Simulation summary

bare Ru(0001), reaction AlMe3 → C3H8Al* + H* (by C-H scission; AlMe3 = trimethylaluminium) at a full inhibitor layer of acetic acid (bound by AcOH → C2H3O2* + ½ H2; 7.6 per nm²), less one molecule per cell,, 1.57 nm² cell
functional: r²SCAN+rVV10
remark: not checked against measurements; an unconfirmed saddle; the inhibitors move aside, over an unknown barrier
transition-state level, with the zero of energy at the separated reactants: -0.45 eV
Ea from the adsorbed state: 0.24 eV
increase in TS energy caused by the inhibitor, relative to the uninhibited surface, each at its best site: 1.26 eV

Tm-doped polar orthorhombic ZrO₂ (Pca2₁) with Tm on 18.8% of cation sites and charge-compensating vacancies on 4.69% of O sites, zero stress, one Zr₂₆Tm₆O₆₁ special quasirandom structure (SQS)
functional: r²SCAN+rVV10
remark: the polar phase is strongly distorted
mean net Bader charge of Tm: 2.21 e
mean net Bader charge of Zr: 2.68 e
mean net Bader charge of O: -1.36 e

5-cation-layer unsupported (110) slab of polar Pmn2_1 HfO₂, Miller indices referred to a 3.4 × 5.1 × 3.8 Å cell, 4 H₂O adsorbed per 47 Å² surface cell on each side
functional: one-shot HSE06 on r²SCAN+rVV10 orbitals and geometries
remark: not checked against measurements; sensitive to the arrangement of H; the k-mesh can miss a band edge
average ionization potential of the two surfaces: 6.67 eV
mean electron affinity of the two faces: 0.99 eV
computed band gap (counting any surface states): 5.67 eV

splitting of adsorbed Ta(NH)Cl into adsorbed Ta(NH) and one chlorine adatom on the nitrogen-terminated (101̄1) plane of epsilon-phase TaN
functional: harmonic transition-state theory on optB88-vdW//rev-vdW-DF2
remark: the same calculation in rev-vdW-DF2 missed its lab check on barriers
log10 of the forward rate constant in s⁻¹ at 200 °C: 6.0
log10 of the forward rate constant in s⁻¹ at 300 °C: 7.1
log10 of the forward rate constant in s⁻¹ at 400 °C: 7.9
log10 of the reverse rate constant in s⁻¹ at 300 °C, per site at unit coverages: 9.3

c-elemental silicon, rhodium at an interstitial site, ground-state structure at each charge state q
functional: DFT-HSE06
remark: a charge isn't stable at this strain
strain-induced change in formation energy of the defect in charge state +1 with the Fermi level at the valence band maximum, most favourable orientation, (001) biaxial strain of -2%: 169 meV
strain-induced change in formation energy of the defect in charge state +1 with the Fermi level at the valence band maximum, most favourable orientation, (001) biaxial strain of +2%: 88 meV

O atom elimination from NO₂ upon gas-phase electron capture to leave the NO⁻ anion
functional: r²SCAN-D4//ωB97X-D3(BJ)
remark: not checked against measurements
thermochemical onset at 0 K: 3.31 eV

W (wolfram) in Im3̄m, Cu on W's site at the 1/2⟨111⟩ 71° mixed dislocation, slip vector 1/2⟨111⟩ on (110), line sense along ⟨111⟩, one defect per 8.2 Å of dislocation length
functional: DFT-PBEsol
remark: the same calculation in r2SCAN missed its lab check
binding energy to the dislocation (positive = attractive): 1.31 eV

Heusler GaPd₂Sc, r2SCAN-relaxed structure
functional: HSE06 + Boltzmann transport with a constant mean free path
remark: the same calculation in r2SCAN missed its lab check; the lattice has imaginary phonons at 295 K in one or more functionals
low-field Hall coefficient R0 at T = 295 K: 0.967 ×10⁻¹⁰ m³/C